Computed values

We ran SCAN on L12 Fe3Ni (Pm-3m) and found that its net magnetization is 2.28 μ_B/atom.
When a (110)-oriented ordered Cd<sub>0.5</sub>Zn<sub>0.5</sub>Sb<sub>2</sub> surface (F222, no. 22) (film thickness 9.2 Å) is calculated with vdW-DF-cx (remark: doubtful: it includes the strain energy of another functional's geometry), the surface energy per unit area is 0.56 J/m².
When Si4Ge3C (P-43m) is calculated with DFT-PBE, the polycrystalline P-wave velocity is 6.804 km s⁻¹, the transverse sound velocity v<sub>t</sub> of the polycrystalline aggregate is 4.078 km s⁻¹ and the θ<sub>D</sub>^el is 507.0 K.
When the (010) surface of CoFe (Cmmm) (8.0 Å film) is calculated with DFT (LDA) (remark: doubtful: it includes the strain energy of another functional's geometry), the surface energy per unit area is 2.88 J/m².